First-principles data

At the PBEsol level, a neutral cadmium interstitial (Cdᵢ) in Cs₂Cd₂SPo₂ (C2/m, monoclinic) (28 atoms per supercell, pure elements as reference) shows an E_f of 1.3 eV.
At the PBEsol+DMFT level, V₂Fe₃Al (P4/mmm, tetragonal) shows a largest local d moment surviving at long times in the paramagnet of 0.697 Bohr magnetons, a largest instantaneous d-shell magnetic moment of 1.829 Bohr magnetons and an effective mass enhancement of 1.676.